Computed values

| Compound | Space group | System | Functional | Remark | E_form [eV] |
|---|---|---|---|---|---|
| RbCs3Br4 | I4/mmm | neutral Rb_i, supercell size: 32 atoms, reference: pure elements | r2SCAN meta-GGA | - | 1.78 |
| half-Heusler lithium magnesium nitride | - | neutral V_N, supercell size: 48 atoms, reference: pure elements | PBEsol+D3(BJ) | doubtful: it includes the strain energy of another functional's geometry | 5.28 |
| Zn4Pt2Sr | P4_2/mnm | neutral V_Pt, supercell size: 28 atoms, reference: pure elements | HSE06 hybrid DFT | doubtful: it includes the strain energy of another functional's geometry | 2.02 |
| mercurous sulfate | P2/c | neutral V_Hg, supercell size: 28 atoms, reference: pure elements | TPSS | doubtful: it includes the strain energy of another functional's geometry | 1.71 |
| ScMnGe | P31m | neutral C interstitial, 27-atom cell, from the pure elements | r2SCAN meta-GGA | - | 0.45 |
| Zn4S3Te | Cm | neutral O_i, supercell size: 32 atoms, reference: pure elements | rev-vdW-DF2 | doubtful: it includes the strain energy of another functional's geometry | -0.52 |
| Zn7S5Se2 | Imm2 | neutral V_Se, supercell size: 28 atoms, reference: pure elements | PET-OMat-S (machine-learned potential) | - | 3.47 |
| SnCd4S5 | I4/mmm | neutral V_Cd (site 2 of 2), supercell size: 50 atoms, reference: pure elements | r2SCAN+D3(BJ)-ATM | - | 1.08 |